Crystal	System	Theory	Remark	Isotropic W-183 hyperfine coupling of the atom with the most spin (charge state -1) [MHz]
interstitial O near the interface of amorphous HfO2 on monolayer WS2	0.1 Å into the monolayer WS2 from interface 1, bonded to 1 S at charge 0, bonded to 1 H + 1 Hf at charge -2	HSE06+D3(BJ)	one site in one model; this method missed its lab check	36.2